Simulation summary

When NiTeBr [R3m, #160] (constrained to the RhTeBr lattice) is calculated with MGGAC, the highest spin magnetic moment among all atomic sites is 1.149 Bohr magnetons.
When AlCo₄Ti₅ [P4/mmm, #123] (biaxially strained by -3% in the (110) plane, cell otherwise fixed) is calculated with WC, the highest spin magnetic moment among all atomic sites is 0.494 Bohr magnetons.
When Cu₃BaO₄ [Cmmm, #65] (+0.75% uniaxial strain parallel to [001]) is calculated with DFT (r2SCAN) (remark: doubtful), the highest spin magnetic moment among all atomic sites is 0.526 Bohr magnetons and the strain energy per atom is 0.063 meV/atom.
When VAg₃F₇ [Cm, #8] is calculated with DFT (PBEsol), the highest spin magnetic moment among all atomic sites is 0.828 Bohr magnetons.
When FeMn₃Ge₂F₁₂ [C2, #5] is calculated with DFT (r2SCAN), the highest spin magnetic moment among all atomic sites is 4.342 Bohr magnetons.
When RbIrF₆ (rubidium hexafluoroiridate(V)) [R3̄m, #166] (constrained to the KIrF₆ lattice) is calculated with DFT (r2SCAN), the highest spin magnetic moment among all atomic sites is 1.319 Bohr magnetons.
We ran DFT (r2SCAN) on MoVCl₆ [R3̄, #148] and found that its highest spin magnetic moment among all atomic sites is 2.406 Bohr magnetons.
When O [P41212] is calculated with rVV10, the highest spin magnetic moment among all atomic sites is 0.646 Bohr magnetons and the total energy with respect to the C2/m structure is 5.12 meV/atom.
We ran PBE+U on Mn3Fe4HgO12 [C2/m] and found that its highest spin magnetic moment among all atomic sites is 4.230 Bohr magnetons.
We ran DFT (PBEsol) on Co2PdSiO4 [Fmm2] (+1.5% biaxial strain in the (001) plane) and found that its highest spin magnetic moment among all atomic sites is 2.267 Bohr magnetons, its strain energy per atom is 1.799 meV/atom and its average in-plane stress (tensile positive) is 1.726 GPa.
When CsScMnCl6 [P312] (on the lattice of CsScMnBr6) is calculated with hybrid DFT (HSE06), the highest spin magnetic moment among all atomic sites is 4.610 Bohr magnetons.
When NiInLi₂F₈ [Cmmm, #65] (at a pressure of 3 GPa) is calculated with DFT (r2SCAN), the highest spin magnetic moment among all atomic sites is 0.899 Bohr magnetons.